Simulation summary

- Ag3BaIn(100) surface (I4mm), t_film = 5.0 Å: HSE06 (remark: doubtful: it includes the strain energy of another functional's geometry) surface formation energy 0.58 J m-2
- Sc2PAs (R-3m), (11-20) surface, 7.5 Å film: PBEsol surface formation energy 1.58 J m-2
- AlTa(101) surface (I41/amd), t_film = 10.7 Å: PBEsol surface formation energy 2.22 J m-2
- CaO6Ra2W(110) surface (Fm-3m), t_film = 12.0 Å: PBEsol (remark: doubtful: the cell isn't fully relaxed) surface formation energy 0.98 J m-2
- KSe3Tl(110) surface (Cmc21), t_film = 18.0 Å: PBEsol surface formation energy 0.23 J m-2
- LiSe2Zr(11-20) surface (P-3m1), t_film = 11.0 Å: mBEEF (remark: doubtful: it includes the strain energy of another functional's geometry) surface formation energy 0.55 J m-2
- MgYNi2Ga2 (P-3m1), (11-20) surface, 6.2 Å film: r2SCAN surface formation energy 1.48 J m-2
- Zr2PtGe (P21/m), (010) surface, 7.8 Å film: PBEsol surface formation energy 1.92 J m-2
- InGaP2 (Cm), (010) surface, 4.0 Å film: r2SCAN surface formation energy 0.61 J m-2
- Ag4Pd3(100) surface (Immm), t_film = 7.0 Å: r²SCAN+D3(BJ)-ATM surface formation energy 1.61 J m-2
- Fe2MnNi(11-20) surface (P-6m2), t_film = 6.1 Å: PET-OMat-S (machine-learned potential) surface formation energy 2.63 J m-2
- AgCu9(110) surface (P4/mmm), t_film = 7.3 Å: PET-OMAD-S (machine-learned potential) surface formation energy 1.69 J m-2
- La2CoSi (R3m), (11-20) surface, 8.1 Å film: HISS (remark: doubtful: it includes the strain energy of another functional's geometry) surface formation energy 0.94 J m-2
- Fe4Pd3Pt2(100) surface (C2/m), t_film = 12.0 Å: PBEsol surface formation energy 2.35 J m-2
- Ag2GaInTe4(100) surface (I-42m), t_film = 15.7 Å: WC (remark: doubtful: it includes the strain energy of another functional's geometry) surface formation energy 0.51 J m-2
- InSbSn(11-20) surface (R3m), t_film = 8.5 Å: r2SCAN surface formation energy 0.37 J m-2